DFT results

wurtzite AlN (P63mc), C on N's site next to Si on Al's site, charge +1, spin 1/2, about Cs symmetry, nucleus: N with 4 Al at 1.87 to 1.93 Å, 3.07 Å from the atom with the most spin | HSE06 hybrid DFT | isotropic ¹⁴N hyperfine coupling a: 6.74 MHz | axial ¹⁴N hyperfine coupling b (A∥ = a + 2b): 3.62 MHz | quadrupole coupling eQVzz/h of ¹⁴N: 0.52 MHz | field-gradient asymmetry η: 0.40 | net spin on the atom (in its Voronoi cell): 0.066 electrons | net s spin on the atom (in its PAW sphere): 0.003 electrons
iridium(IV) oxide (P4₂/mnm), V in solid solution, rich limits from the elemental reference phases or the onset of spontaneous vacancy formation, neglecting secondary compound phases | r2SCAN meta-GGA (remark: this method missed its lab check) | equilibrium activation energy of diffusion by Ir vacancies, from its most stable site (Ir-rich): 8.21 eV | equilibrium activation energy of diffusion by Ir vacancies, from its most stable site (O-rich): 5.36 eV
tungsten mononitride (Pm-3m), point defect In_{W} | r2SCAN meta-GGA (remark: not checked against measurements) | solution energy (against bulk In and bulk W): 3.83 eV
reaction AlCl3* → AlCl2* + Cl* on Al-terminated γ-TiAl(110) precovered with 6.6 I per nm², slab cell with a surface area of 1.37 nm² | harmonic transition-state theory on r2SCAN+rVV10//rev-vdW-DF2 (remark: the same calculation in rev-vdW-DF2 missed its lab check on clean surfaces' barriers; the surface itself rearranges; the barrier may be far too high, as the path may not begin at the reactant's lowest pose; may include a further rebuilding of the surface; the slab's lower magnetic state isn't used; may be too fast, as any rise to the separated fragments isn't counted) | log10 of the forward rate constant in s⁻¹ (200 °C): 1.8 | log10 of the forward rate constant in s⁻¹ (300 °C): 3.5 | log10 of the forward rate constant in s⁻¹ (400 °C): 4.7